Relaxed structures from a DFT study of Pt on Y's site in YAl3N4 (Cm)

They can include metastable forms and reference structures, such as a clean host or a free molecule. Learned potentials proposed many of the starting structures, and made any amorphous part.

A periodic cell (Al27N36PtY8, charge +1), relaxed in r2SCAN:
72
Lattice="0 -9.8123 0 9.1326 0 5.0285 -8.6343 -4.9061 5.0669" pbc="T T T"
Y 0.023 -6.69 0.047
Y 0.025 -3.117 0.047
N 0.144 -4.904 1.231
N 0.127 -8.463 1.407
N 0.128 -1.344 1.411
Al 1.88 -8.261 2.11
Al 1.83 -4.904 2.05
Al 1.881 -1.546 2.112
Al -1.324 -4.907 2.379
Al -1.393 -11.361 2.474
Al -1.393 -8.268 2.471
N -1.173 -6.572 3.338
N -1.173 -3.244 3.341
N 4.724 -4.909 3.417
N 4.782 -1.601 3.449
N 4.781 -8.217 3.451
N -1.277 -9.814 3.551
N 1.281 -4.904 3.913
N 1.317 -11.425 3.959
N -4.681 -9.809 3.975
N 1.319 -8.197 3.958
N -4.648 -6.519 3.976
N -4.651 -3.286 3.974
Al 0.423 -6.558 4.417
Al 0.422 -3.251 4.419
Al -5.549 -11.461 4.476
Al 0.389 -9.81 4.509
Al -5.547 -8.158 4.476
Al 6.386 -8.167 4.474
Al -5.552 -4.904 4.505
Al 6.355 -4.903 4.458
Al 6.387 -1.642 4.473
Y -2.662 -6.541 5.008
Y 3.207 -4.904 5.027
Y -2.665 -3.274 5.008
Y 3.253 -1.633 5.048
Y -2.783 -9.814 5.123
Y 3.252 -8.177 5.052
N -2.574 -11.494 6.409
N 3.319 -9.813 6.403
N -2.574 -8.135 6.409
N 0.099 -6.565 6.439
N 3.329 -6.525 6.41
N -2.509 -4.907 6.382
N 3.328 -3.282 6.41
N 0.101 -3.246 6.441
N -5.863 -11.485 6.53
N 0.087 -9.811 6.524
N 6.012 -8.191 6.491
N -5.865 -8.134 6.53
N -5.742 -4.903 6.537
N 6.013 -4.904 6.488
N 6.013 -1.616 6.489
Al -0.862 -11.446 7.142
Al 5.024 -9.81 7.14
Al -0.861 -8.178 7.141
Al 5.048 -6.526 7.128
Al -0.773 -4.904 7.055
Al 5.048 -3.281 7.127
Al -4.042 -11.48 7.526
Al 1.836 -9.814 7.524
Al -4.042 -8.149 7.526
Al 1.804 -6.582 7.457
Al -3.99 -4.909 7.491
Al 1.804 -3.232 7.457
N 1.838 -4.908 8.44
N 1.958 -11.459 8.492
N 1.96 -8.17 8.492
N -1.203 -4.903 8.945
N -1.388 -11.446 9.025
N -1.386 -8.174 9.025
Pt 0.561 -4.909 10.029

A periodic cell (Al27N36PtY8, charge +1, atomic moments summing to 1.6 μB), relaxed in r2SCAN with forces of up to 0.12 eV/Å left:
72
Lattice="0 -9.8123 0 9.1326 0 5.0285 -8.6343 -4.9061 5.0669" pbc="T T T"
Y 0.007 -6.64 0.022
Y 0.031 -3.167 0.021
N 0.148 -4.905 1.259
N 0.093 -8.402 1.362
N 0.207 -1.416 1.361
Al 1.884 -8.25 2.088
Al 1.842 -4.908 2.059
Al 1.934 -1.576 2.094
Al -1.368 -11.369 2.441
Al -1.33 -4.9 2.391
Al -1.419 -8.231 2.455
N -1.173 -3.233 3.347
N -1.195 -6.558 3.362
N 4.722 -4.895 3.419
N 4.757 -1.599 3.44
N -1.252 -9.81 3.494
N 4.744 -8.176 3.454
N 1.294 -8.188 3.927
N 1.28 -4.907 3.921
N 1.316 -1.621 3.936
N -4.66 -9.824 3.971
N -4.639 -6.54 3.98
N -4.646 -3.294 3.981
Al 0.408 -6.551 4.425
Al 0.421 -3.256 4.425
Al -5.54 -11.467 4.479
Al 0.392 -9.813 4.478
Al -5.53 -8.18 4.475
Al 6.348 -8.132 4.473
Al -5.537 -4.923 4.524
Al 6.346 -4.885 4.455
Al 6.363 -1.621 4.47
Y 3.219 -8.191 5.05
Y -2.675 -6.529 5.039
Y 3.209 -4.923 5.029
Y -2.67 -3.272 5.016
Y -2.749 -9.807 5.093
Y 3.241 -1.659 5.055
N -2.573 -11.476 6.396
N 3.328 -9.834 6.391
N -2.562 -8.148 6.4
N 3.327 -6.542 6.404
N -2.517 -4.89 6.403
N 3.33 -3.309 6.416
N -5.861 -11.479 6.521
N 0.095 -9.811 6.505
N -5.834 -8.156 6.524
N 5.997 -8.179 6.497
N 0.107 -6.547 6.473
N -5.735 -4.9 6.545
N 6.015 -4.904 6.49
N 0.113 -3.257 6.47
N 6.023 -1.62 6.487
Al -0.861 -11.441 7.136
Al 5.029 -9.815 7.134
Al -0.854 -8.172 7.136
Al 5.04 -6.53 7.133
Al -0.796 -4.888 7.103
Al 5.049 -3.291 7.133
Al -4.043 -11.459 7.516
Al 1.847 -9.834 7.508
Al -4.029 -8.155 7.516
Al 1.827 -6.59 7.481
Al -4 -4.883 7.509
Al 1.825 -3.265 7.488
N 1.968 -11.471 8.494
N 1.976 -8.198 8.485
N 1.899 -4.958 8.514
N -1.319 -14.647 8.987
N -1.4 -11.42 9.015
N -1.392 -8.152 9.018
Pt 0.509 -4.905 10.071

A periodic cell (Al27N36PtY8, charge +3), relaxed in r2SCAN with forces of up to 0.21 eV/Å left:
72
Lattice="0 -9.8123 0 9.1326 0 5.0285 -8.6343 -4.9061 5.0669" pbc="T T T"
Y 0.012 -6.601 0.021
Y 0.013 -3.208 0.016
Pt 0.083 -0.004 0.055
N 0.136 -8.425 1.333
N 0.143 -4.902 1.275
N 0.14 -1.388 1.335
Al 1.967 -8.219 2.09
Al 1.85 -4.904 2.064
Al 1.968 -1.591 2.088
Al -1.461 -8.219 2.446
Al -1.359 -4.903 2.388
Al -1.458 -11.404 2.453
N -1.196 -6.573 3.34
N -1.202 -3.239 3.348
N -1.23 -9.809 3.433
N 4.711 -4.906 3.423
N 4.762 -8.194 3.456
N 4.755 -1.617 3.461
N 1.304 -8.184 3.886
N 1.279 -4.905 3.914
N 1.293 -1.626 3.878
N -4.653 -9.811 3.964
N -4.639 -6.521 3.99
N -4.642 -3.287 3.991
Al 0.413 -6.547 4.405
Al 0.408 -3.267 4.405
Al -5.53 -11.45 4.475
Al 0.399 -9.809 4.45
Al -5.528 -8.171 4.476
Al 6.354 -8.123 4.488
Al -5.499 -4.905 4.532
Al 6.331 -4.905 4.454
Al 6.348 -1.688 4.493
Y 3.2 -4.906 5.039
Y -2.728 -9.809 5.069
Y 3.227 -8.163 5.056
Y -2.661 -6.518 5.053
Y -2.669 -3.298 5.059
Y 3.211 -1.654 5.055
N -2.568 -11.467 6.387
N 3.314 -9.816 6.375
N -2.57 -8.154 6.388
N 3.306 -6.516 6.437
N 3.307 -3.296 6.439
N -5.85 -11.471 6.516
N 0.096 -9.811 6.474
N 5.99 -8.178 6.48
N -5.85 -8.15 6.516
N 0.116 -6.561 6.456
N -5.742 -4.904 6.532
N -2.476 -4.91 6.479
N 6.001 -4.904 6.486
N 0.118 -3.25 6.457
N 5.995 -1.633 6.484
Al -0.858 -11.437 7.122
Al 5.008 -9.813 7.128
Al -0.859 -8.185 7.122
Al 5.033 -6.511 7.144
Al -0.732 -4.905 7.093
Al 5.033 -3.297 7.145
Al 1.799 -13.017 7.478
Al -4.027 -11.453 7.515
Al 1.837 -9.813 7.494
Al -4.027 -8.169 7.517
Al 1.798 -6.608 7.474
Al -3.99 -4.907 7.534
N 1.96 -11.438 8.501
N 1.963 -8.186 8.499
N 1.831 -4.906 8.575
N -1.389 -11.435 9.009
N -1.391 -8.184 9.009
N -1.176 -4.902 9.049

A periodic cell (Al27N36PtY8, charge -1), relaxed in r2SCAN with forces of up to 0.13 eV/Å left:
72
Lattice="0 -9.8123 0 9.1326 0 5.0285 -8.6343 -4.9061 5.0669" pbc="T T T"
Y 0.028 -6.732 0.036
Y 0.029 -3.079 0.035
N 0.15 -4.906 1.21
N 0.217 -8.437 1.414
N 0.217 -1.375 1.415
Al 1.828 -4.906 2.04
Al 1.919 -8.283 2.107
Al 1.919 -1.53 2.105
Al -1.351 -11.339 2.423
Al -1.351 -8.284 2.422
Al -1.305 -4.905 2.376
N -1.166 -6.571 3.342
N -1.167 -3.24 3.343
N 4.725 -4.908 3.432
N -1.256 -9.812 3.546
N 4.734 -8.181 3.452
N 4.733 -1.634 3.451
N 1.275 -4.906 3.908
N 1.324 -11.433 3.978
N -4.666 -9.81 3.995
N 1.324 -8.194 3.978
N -4.638 -6.539 3.989
N -4.639 -3.271 3.989
Al 0.42 -6.562 4.431
Al 0.42 -3.251 4.432
Al -5.542 -11.461 4.488
Al 0.398 -9.813 4.502
Al -5.542 -8.162 4.488
Al 6.335 -8.165 4.491
Al -5.606 -4.907 4.516
Al 6.358 -4.905 4.469
Al 6.334 -1.647 4.492
Y -2.667 -6.553 4.996
Y 3.194 -4.907 5.033
Y -2.668 -3.263 4.996
Y 3.238 -11.446 5.077
Y -2.758 -9.814 5.118
Y 3.237 -8.18 5.076
Pt 8.532 -9.813 5.199
N -2.526 -4.908 6.333
N -2.566 -11.486 6.414
N 3.318 -9.813 6.426
N -2.566 -8.143 6.414
N 3.339 -6.527 6.393
N 3.339 -3.288 6.396
N -5.838 -11.472 6.535
N 0.089 -9.812 6.535
N -5.837 -8.152 6.535
N 5.971 -8.171 6.526
N 0.105 -6.549 6.471
N 6.014 -4.905 6.505
N 0.106 -3.263 6.472
N 5.971 -1.639 6.523
N -5.685 -4.906 6.569
Al 5.034 -6.526 7.145
Al -0.803 -4.907 7.081
Al 5.033 -3.284 7.146
Al -0.855 -11.458 7.158
Al 5.02 -9.811 7.158
Al -0.855 -8.168 7.157
Al -4.045 -11.466 7.525
Al 1.837 -9.813 7.544
Al -4.045 -8.161 7.525
Al 1.857 -6.495 7.533
Al -3.961 -4.907 7.513
Al 1.855 -3.318 7.535
N 1.973 -11.463 8.497
N 1.974 -8.163 8.496
N 1.963 -4.906 8.503
N -1.487 -4.906 8.865
N -1.407 -11.447 9.035
N -1.407 -8.176 9.035

A periodic cell (Al27N36PtY8, charge -1, atomic moments summing to 1.6 μB), relaxed in r2SCAN with forces of up to 0.19 eV/Å left:
72
Lattice="0 -9.8123 0 9.1326 0 5.0285 -8.6343 -4.9061 5.0669" pbc="T T T"
Y 0.009 -6.716 0.032
Y 0.011 -3.096 0.033
N 0.14 -4.907 1.239
N 0.221 -8.358 1.408
N 0.218 -1.451 1.406
Al 1.823 -4.907 2.047
Al 1.902 -8.252 2.111
Al 1.9 -1.56 2.108
Al -1.313 -11.377 2.441
Al -1.313 -8.246 2.441
Al -1.303 -4.906 2.403
N 4.724 -8.177 3.445
N -1.177 -6.56 3.385
N 4.717 -4.908 3.435
N -1.177 -3.252 3.384
N 4.723 -1.638 3.444
N -1.232 -9.812 3.518
N 1.277 -4.906 3.926
N 1.326 -11.439 3.994
N -4.655 -9.811 3.983
N 1.329 -8.187 3.997
N -4.662 -6.527 3.99
N -4.662 -3.282 3.99
Al 6.36 -8.177 4.446
Al 6.358 -1.637 4.446
Al -5.544 -11.455 4.492
Al 0.412 -9.813 4.503
Al -5.544 -8.169 4.491
Al 0.417 -6.557 4.452
Al 6.345 -4.906 4.464
Al 0.417 -3.255 4.451
Al -5.6 -4.906 4.569
Pt 8.756 -9.808 5.015
Y -2.695 -6.558 5.005
Y 3.197 -4.906 5.035
Y -2.694 -3.26 5.004
Y -2.74 -9.815 5.094
Y 3.249 -8.166 5.082
Y 3.247 -1.646 5.08
N -2.555 -4.909 6.322
N -2.571 -11.475 6.406
N 3.338 -9.812 6.416
N -2.57 -8.157 6.406
N 3.324 -6.51 6.425
N 3.322 -3.302 6.425
N -5.825 -11.459 6.533
N 0.091 -9.813 6.53
N -5.826 -8.166 6.532
N 6.011 -8.179 6.51
N 0.097 -6.544 6.487
N 6.014 -4.904 6.511
N 0.098 -3.269 6.487
N 6.012 -1.63 6.509
N -5.71 -4.906 6.583
Al 5.048 -9.811 7.145
Al 5.04 -6.525 7.146
Al -0.845 -4.907 7.086
Al 5.039 -3.283 7.147
Al -0.865 -11.453 7.152
Al -0.864 -8.173 7.152
Al -4.048 -11.46 7.52
Al 1.847 -9.813 7.53
Al -4.049 -8.167 7.52
Al 1.824 -6.522 7.54
Al -3.982 -4.907 7.514
Al 1.823 -3.29 7.541
N 1.977 -11.452 8.495
N 1.976 -8.174 8.494
N 1.902 -4.907 8.562
N -1.521 -4.908 8.844
N -1.42 -11.438 9.016
N -1.419 -8.186 9.018

A periodic cell (Al27N36PtY8, charge -3), relaxed in r2SCAN with forces of up to 0.25 eV/Å left:
72
Lattice="0 -9.8123 0 9.1326 0 5.0285 -8.6343 -4.9061 5.0669" pbc="T T T"
Y -0.002 -6.756 0.016
Y -0.005 -3.054 0.018
N 0.137 -4.907 1.218
N 0.264 -8.296 1.436
N 0.273 -1.513 1.444
Al 1.815 -4.906 2.026
Al 1.924 -8.254 2.113
Al 1.934 -1.559 2.116
Al -1.319 -11.32 2.361
Al -1.318 -8.3 2.365
Al -1.293 -4.905 2.399
N -1.189 -6.568 3.374
N 4.717 -4.908 3.442
N -1.187 -3.24 3.371
N 4.751 -1.653 3.45
N -1.21 -9.812 3.541
N 4.743 -8.159 3.451
N 1.265 -4.906 3.908
N -4.669 -13.091 3.997
N 1.361 -11.439 4.021
N -4.667 -9.811 4.001
N 1.355 -8.187 4.017
N -4.671 -6.533 3.996
Al 0.408 -6.569 4.432
Al 0.412 -3.241 4.431
Al -5.549 -11.457 4.501
Al 0.433 -9.815 4.505
Al -5.551 -8.167 4.502
Al 6.432 -8.204 4.475
Al -5.644 -4.907 4.546
Al 6.349 -4.906 4.462
Al 6.445 -1.6 4.478
Y -2.698 -6.566 4.986
Y 3.179 -4.904 5.025
Y -2.695 -3.252 4.985
Y -2.736 -9.817 5.078
Y 3.283 -8.18 5.082
Y 3.294 -1.634 5.085
Pt 8.434 -9.834 5.233
N -2.544 -4.909 6.281
N -2.563 -11.468 6.395
N 3.322 -9.811 6.427
N -2.562 -8.165 6.394
N 3.322 -6.511 6.396
N 3.323 -3.303 6.4
N -5.799 -11.449 6.536
N 0.094 -9.814 6.536
N -5.795 -8.176 6.538
N 0.1 -6.55 6.474
N 6.008 -4.905 6.517
N 0.101 -3.263 6.472
N 5.933 -8.156 6.564
N -5.674 -4.905 6.59
N 5.927 -1.653 6.564
Al -0.833 -4.906 7.077
Al -0.862 -11.454 7.152
Al 5.023 -9.81 7.165
Al -0.862 -8.174 7.152
Al 5.017 -6.521 7.154
Al 5.017 -3.289 7.157
Al -4.03 -11.459 7.527
Al 1.84 -9.813 7.537
Al -4.025 -8.168 7.53
Al 1.841 -6.492 7.545
Al -3.917 -4.905 7.543
Al 1.84 -3.321 7.545
N 1.988 -11.459 8.486
N 1.984 -8.167 8.488
N 1.944 -4.906 8.507
N -1.619 -4.895 8.755
N -1.431 -11.423 9.001
N -1.432 -8.204 8.999

A periodic cell (Al27N36PtY8, charge -2, atomic moments summing to 0.7 μB), relaxed in r2SCAN with forces of up to 0.12 eV/Å left:
72
Lattice="0 -9.8123 0 9.1326 0 5.0285 -8.6343 -4.9061 5.0669" pbc="T T T"
Y 0.013 -6.744 0.026
Y 0.014 -3.067 0.026
N 0.143 -4.906 1.215
N 0.242 -8.357 1.425
N 0.241 -1.451 1.423
Al 1.82 -4.906 2.035
Al 1.919 -8.265 2.109
Al 1.918 -1.547 2.107
Al -1.328 -11.335 2.394
Al -1.329 -8.286 2.394
Al -1.298 -4.905 2.391
N 4.737 -8.172 3.449
N -1.18 -6.568 3.364
N 4.72 -4.908 3.437
N -1.18 -3.241 3.363
N 4.735 -1.644 3.448
N -1.234 -9.811 3.539
N 1.27 -4.906 3.911
N 1.338 -11.437 3.999
N -4.664 -9.811 3.994
N 1.339 -8.189 4
N -4.653 -6.536 3.991
N -4.651 -3.274 3.99
Al 0.413 -6.565 4.435
Al 0.413 -3.248 4.434
Al -5.543 -11.459 4.495
Al 0.414 -9.813 4.501
Al -5.544 -8.165 4.495
Al 6.376 -8.187 4.479
Al -5.622 -4.907 4.532
Al 6.352 -4.906 4.467
Al 6.374 -1.626 4.48
Y -2.683 -6.556 4.996
Y 3.187 -4.907 5.031
Y -2.682 -3.263 4.996
Y 3.259 -11.446 5.08
Y -2.747 -9.815 5.098
Y 3.26 -8.179 5.079
Pt 8.511 -9.808 5.197
N -2.536 -4.91 6.314
N -2.565 -11.476 6.406
N 3.32 -9.812 6.426
N -2.565 -8.155 6.406
N 3.333 -6.52 6.395
N 3.334 -3.293 6.398
N -5.817 -11.459 6.536
N 0.09 -9.813 6.535
N -5.817 -8.166 6.536
N 5.957 -8.164 6.539
N 0.102 -6.55 6.476
N 6.014 -4.905 6.511
N 0.103 -3.265 6.477
N 5.958 -1.644 6.535
N -5.684 -4.906 6.58
Al 5.029 -6.524 7.148
Al -0.821 -4.908 7.09
Al 5.03 -3.285 7.149
Al -0.859 -11.457 7.156
Al 5.023 -9.81 7.156
Al -0.859 -8.17 7.156
Al -4.038 -11.462 7.526
Al 1.838 -9.813 7.54
Al -4.039 -8.166 7.526
Al 1.851 -6.494 7.539
Al -3.949 -4.907 7.523
Al 1.85 -3.318 7.541
N 1.983 -11.46 8.492
N 1.982 -8.166 8.491
N 1.962 -4.906 8.5
N -1.555 -4.908 8.823
N -1.422 -11.436 9.019
N -1.422 -8.188 9.02

A periodic cell (Al27N36PtY8, atomic moments summing to 0.8 μB), relaxed in r2SCAN with forces of up to 0.13 eV/Å left:
72
Lattice="0 -9.8123 0 9.1326 0 5.0285 -8.6343 -4.9061 5.0669" pbc="T T T"
Y 0.02 -6.703 0.048
Y 0.023 -3.108 0.047
N 0.149 -4.906 1.232
N 0.213 -8.445 1.4
N 0.211 -1.365 1.4
Al 1.918 -8.271 2.114
Al 1.832 -4.906 2.053
Al 1.917 -1.541 2.112
Al -1.311 -4.905 2.386
Al -1.342 -11.36 2.454
Al -1.342 -8.263 2.452
N -1.162 -6.57 3.348
N -1.163 -3.241 3.349
N 4.723 -4.907 3.429
N 4.734 -1.627 3.449
N -1.251 -9.811 3.535
N 4.733 -8.188 3.451
N 1.281 -4.906 3.922
N -4.664 -9.811 3.99
N 1.324 -8.192 3.976
N -4.656 -6.527 3.99
N -4.658 -3.284 3.991
N 1.322 -1.622 3.974
Al 0.425 -6.559 4.438
Al 0.424 -3.254 4.438
Al -5.546 -11.458 4.49
Al 0.403 -9.813 4.506
Al -5.545 -8.165 4.489
Al 6.34 -8.159 4.464
Al 6.353 -4.905 4.463
Al 6.34 -1.653 4.464
Al -5.588 -4.906 4.565
Y -2.678 -6.553 4.997
Y 3.205 -4.908 5.032
Y -2.679 -3.263 4.997
Y 3.239 -11.45 5.08
Y -2.755 -9.814 5.117
Pt 8.715 -9.811 5.078
Y 3.239 -8.176 5.082
N -2.545 -4.908 6.326
N -2.571 -11.488 6.41
N 3.327 -9.814 6.421
N -2.57 -8.142 6.41
N 3.32 -6.514 6.425
N 3.318 -3.3 6.425
N -5.843 -11.47 6.535
N 0.086 -9.813 6.53
N -5.844 -8.154 6.534
N 6.006 -8.184 6.506
N 0.102 -6.545 6.472
N 6.013 -4.904 6.506
N 0.104 -3.267 6.473
N 6.007 -1.628 6.505
N -5.703 -4.906 6.574
Al 5.036 -6.522 7.146
Al -0.826 -4.906 7.056
Al 5.035 -3.287 7.147
Al -0.861 -11.455 7.151
Al 5.033 -9.812 7.153
Al -0.86 -8.171 7.151
Al -4.047 -11.467 7.522
Al 1.836 -9.814 7.534
Al -4.047 -8.161 7.521
Al 1.82 -6.532 7.529
Al -3.978 -4.907 7.506
Al 1.82 -3.282 7.53
N 1.963 -11.455 8.503
N 1.963 -8.171 8.501
N 1.884 -4.907 8.569
N -1.439 -4.906 8.858
N -1.403 -11.445 9.029
N -1.402 -8.178 9.029

A periodic cell (Al27N36PtY8, atomic moments summing to 2.4 μB), relaxed in r2SCAN with forces of up to 0.14 eV/Å left:
72
Lattice="0 -9.8123 0 9.1326 0 5.0285 -8.6343 -4.9061 5.0669" pbc="T T T"
Y 0.011 -6.649 0.012
Y 0.009 -3.164 0.012
N 0.138 -4.907 1.276
N 0.153 -8.345 1.36
N 0.155 -1.472 1.363
Al 1.872 -8.236 2.088
Al 1.829 -4.905 2.061
Al 1.874 -1.574 2.09
Al -1.36 -11.391 2.444
Al -1.361 -8.239 2.443
Al -1.328 -4.909 2.415
N -1.197 -6.565 3.389
N 4.709 -4.909 3.433
N -1.195 -3.253 3.391
N -1.246 -9.815 3.498
N 4.728 -8.185 3.455
N 4.726 -1.633 3.456
N 1.277 -4.905 3.934
N -4.655 -9.81 3.976
N 1.293 -8.184 3.955
N -4.647 -6.527 3.993
N -4.646 -3.279 3.992
N 1.291 -1.626 3.956
Al 0.403 -6.547 4.447
Al 0.403 -3.262 4.449
Al -5.534 -11.451 4.49
Al 0.388 -9.81 4.486
Al -5.534 -8.17 4.491
Al 6.339 -8.168 4.483
Al -5.555 -4.904 4.546
Al 6.333 -4.904 4.467
Al 6.339 -1.638 4.483
Y -2.684 -6.538 5.037
Y 3.202 -4.905 5.043
Y -2.684 -3.279 5.038
Y -2.742 -9.813 5.09
Y 3.219 -8.171 5.059
Y 3.217 -1.643 5.059
N -2.575 -11.472 6.41
N 3.337 -9.813 6.399
N -2.575 -8.156 6.41
N 3.332 -6.527 6.419
N -2.536 -4.909 6.407
N 3.333 -3.287 6.42
N -5.841 -11.466 6.531
N 0.091 -9.811 6.523
N -5.841 -8.156 6.532
N 6.01 -8.178 6.509
N 0.102 -6.546 6.502
N 6.012 -4.905 6.505
N 0.102 -3.265 6.503
N 6.012 -1.631 6.508
N -5.741 -4.905 6.567
Al 5.042 -9.811 7.138
Al 5.047 -6.528 7.146
Al -0.825 -4.905 7.141
Al 5.049 -3.28 7.146
Al -0.867 -11.449 7.153
Al -0.867 -8.174 7.152
Al -4.053 -11.463 7.525
Al 1.855 -9.815 7.518
Al -4.053 -8.167 7.525
Al 1.836 -6.553 7.521
Al -4.013 -4.909 7.529
Al 1.836 -3.265 7.52
N 1.988 -11.449 8.49
N 1.988 -8.182 8.491
N 1.954 -4.908 8.517
N -1.423 -11.445 9.024
N -1.425 -8.174 9.023
N -1.431 -4.901 8.991
Pt 0.448 -4.914 10.003

A periodic cell (Al27N36PtY8, charge +2, atomic moments summing to 0.8 μB), relaxed in r2SCAN with forces of up to 0.21 eV/Å left:
72
Lattice="0 -9.8123 0 9.1326 0 5.0285 -8.6343 -4.9061 5.0669" pbc="T T T"
Y 0.016 -6.637 0.033
Y 0.017 -3.177 0.031
N 0.143 -4.907 1.259
N 0.126 -8.44 1.368
N 0.127 -1.377 1.37
Al 1.921 -8.244 2.097
Al 1.839 -4.908 2.061
Al 1.921 -1.572 2.094
Al -1.344 -4.907 2.385
Al -1.429 -11.385 2.46
Al -1.429 -8.244 2.457
N -1.189 -6.575 3.341
N -1.193 -3.242 3.345
N 4.718 -4.91 3.421
N -1.256 -9.814 3.488
N 4.767 -8.206 3.455
N 4.764 -1.613 3.454
N 1.308 -8.194 3.918
N 1.276 -4.907 3.916
N 1.304 -1.624 3.914
N -4.669 -9.812 3.97
N -4.644 -6.526 3.984
N -4.649 -3.288 3.983
Al 0.414 -6.557 4.411
Al 0.41 -3.26 4.413
Al -5.543 -11.457 4.475
Al 0.392 -9.815 4.474
Al -5.541 -8.168 4.476
Al 6.362 -8.142 4.483
Al -5.52 -4.909 4.521
Al 6.344 -4.906 4.456
Al 6.36 -1.674 4.483
Y -2.665 -6.533 5.036
Y 3.201 -4.913 5.031
Y -2.671 -3.286 5.039
Y -2.755 -9.818 5.095
Y 3.233 -8.175 5.053
Pt -8.574 -4.913 5.059
Y 3.229 -1.641 5.052
N -2.571 -11.482 6.398
N 3.313 -9.816 6.389
N -2.571 -8.15 6.397
N 3.317 -6.524 6.419
N -2.495 -4.911 6.434
N 3.314 -3.294 6.42
N -5.86 -11.483 6.523
N 0.09 -9.814 6.494
N 6 -8.187 6.487
N -5.86 -8.146 6.524
N 0.108 -6.563 6.45
N -5.744 -4.907 6.532
N 6.005 -4.906 6.487
N 0.109 -3.256 6.452
N 6 -1.628 6.487
Al -0.859 -11.445 7.13
Al 5.012 -9.813 7.134
Al -0.859 -8.186 7.13
Al 5.037 -6.52 7.136
Al -0.757 -4.909 7.082
Al 5.034 -3.294 7.136
Al 1.802 -13.036 7.468
Al -4.035 -11.468 7.52
Al 1.833 -9.815 7.507
Al -4.034 -8.163 7.519
Al 1.804 -6.594 7.465
Al -3.994 -4.909 7.514
N 1.957 -11.451 8.495
N 1.959 -8.179 8.493
N 1.834 -4.91 8.513
N -1.389 -11.444 9.016
N -1.388 -8.181 9.016
N -1.198 -4.906 9.006

A periodic cell (Al27N36PtY8, charge +3), relaxed in r2SCAN with forces of up to 0.92 eV/Å left:
72
Lattice="0 -9.8123 0 9.1326 0 5.0285 -8.6343 -4.9061 5.0669" pbc="T T T"
Y 0.028 -6.594 0.067
Y 0.045 -2.948 0.167
N 0.151 -4.811 1.242
N 0.111 -8.386 1.42
Al 1.883 -8.255 2.1
Al 1.834 -4.908 2.052
Al -1.335 -4.873 2.359
Al 2.544 -1.613 2.361
Al -1.675 -11.307 2.469
Al -1.389 -8.184 2.524
N -1.141 -3.121 3.215
N -1.194 -6.498 3.389
N 4.522 -1.645 3.388
N -1.262 -9.826 3.489
N 4.715 -8.161 3.473
N 4.737 -4.935 3.46
N 1.26 -8.182 3.94
N 1.275 -4.885 3.91
N 1.385 -1.598 3.87
N 7.069 -0.042 3.909
N -4.658 -9.829 4.018
N -4.631 -6.57 4.017
N 7.239 -6.543 3.986
N -4.592 -3.31 4.042
N 7.25 -3.248 4.033
Al 0.462 -3.221 4.325
Al 0.411 -6.526 4.436
Al -5.527 -11.481 4.519
Al 0.402 -9.826 4.47
Al -5.546 -8.204 4.515
Al 6.282 -8.102 4.497
Al 6.361 -4.908 4.502
Al 6.241 -1.692 4.461
Al -5.383 -4.933 4.638
Y 3.175 -8.215 5.04
Y 3.191 -4.961 5.045
Y -2.573 -3.28 5.009
Y -2.739 -9.817 5.143
Y -2.667 -6.581 5.068
Y 3.22 -11.501 5.24
Pt 8.547 -9.744 5.242
N -2.586 -11.512 6.41
N 3.337 -6.593 6.422
N -2.521 -4.912 6.386
N -5.876 -11.482 6.535
N 0.085 -9.843 6.522
N 3.268 -9.79 6.456
N -5.792 -8.187 6.533
N -2.525 -8.17 6.468
N 6.014 -8.201 6.529
N 0.132 -6.553 6.533
N 5.999 -4.921 6.523
N 3.279 -3.406 6.496
N 0.09 -3.279 6.51
N 5.835 -1.642 6.48
N -5.679 -4.878 6.574
Al -0.824 -4.924 7.112
Al -0.88 -11.458 7.177
Al 4.954 -9.768 7.187
Al -0.827 -8.199 7.208
Al 5.044 -6.547 7.165
Al 4.994 -3.362 7.189
Al -3.944 -14.644 7.533
Al 1.775 -13.064 7.52
Al -4.066 -11.469 7.522
Al -4.002 -8.254 7.539
Al 1.849 -6.711 7.463
Al 1.793 -9.847 7.571
N 1.974 -11.5 8.528
N 1.909 -8.235 8.577
N 2.012 -4.99 8.589
N 1.354 -5.65 9.559

A periodic cell (Al27N36PtY8, charge -2, atomic moments summing to 0.8 μB), relaxed in r2SCAN with forces of up to 0.15 eV/Å left:
72
Lattice="0 -9.8123 0 9.1326 0 5.0285 -8.6343 -4.9061 5.0669" pbc="T T T"
N 0.119 -4.906 1.229
N 0.124 -8.371 1.377
N 0.127 -1.438 1.377
N 2.96 -9.813 1.656
Al 1.798 -4.906 2.041
Al 1.833 -8.279 2.08
Al 1.834 -1.534 2.082
Al -1.357 -11.37 2.433
Al -1.358 -8.248 2.433
Al -1.334 -4.905 2.385
N -1.221 -6.551 3.38
N 4.705 -4.907 3.431
N -1.219 -3.256 3.379
N -1.279 -9.81 3.525
N 4.761 -8.149 3.461
N 4.759 -1.666 3.46
N 1.262 -4.904 3.926
N 1.259 -11.438 3.976
N -4.679 -9.809 3.961
N 1.258 -8.184 3.973
N -4.673 -6.532 3.98
N -4.672 -3.276 3.98
Al 0.375 -6.551 4.442
Al 0.375 -3.258 4.442
Al -5.557 -11.458 4.466
Al 0.36 -9.811 4.495
Al -5.557 -8.164 4.466
Al 6.373 -8.208 4.484
Al -5.676 -4.906 4.519
Al 6.349 -4.905 4.465
Al 6.372 -1.604 4.484
Pt -8.136 -4.902 4.878
Y 3.214 -8.2 4.995
Y -2.712 -6.532 5.031
Y 3.191 -4.905 5.047
Y -2.711 -3.283 5.03
Y 3.215 -1.612 4.998
Y -8.598 -11.629 5.07
Y -2.783 -9.814 5.089
Y -8.598 -7.995 5.072
N 3.354 -6.583 6.34
N 3.352 -3.23 6.342
N -2.591 -11.469 6.403
N 3.334 -9.81 6.372
N -2.59 -8.159 6.403
N -2.524 -4.908 6.375
N -5.859 -11.466 6.518
N 0.068 -9.812 6.519
N -5.858 -8.159 6.518
N 6.006 -8.183 6.528
N 0.069 -6.569 6.469
N 5.992 -4.903 6.496
N 0.069 -3.244 6.472
N 6.005 -1.624 6.527
Al 5.032 -9.809 7.123
Al 5.031 -6.546 7.13
Al 5.03 -3.262 7.131
Al -0.884 -11.45 7.152
Al -0.884 -8.174 7.151
Al -0.834 -4.906 7.213
Al 1.826 -6.584 7.427
Al 1.825 -3.229 7.432
Al -4.063 -11.462 7.524
Al 1.847 -9.81 7.49
Al -4.063 -8.164 7.524
Al -3.936 -4.907 7.58
N 2.048 -4.908 8.167
N 1.986 -11.434 8.441
N 1.984 -8.187 8.443
N -1.408 -11.445 9.028
N -1.407 -8.177 9.028
N -1.481 -4.905 8.999
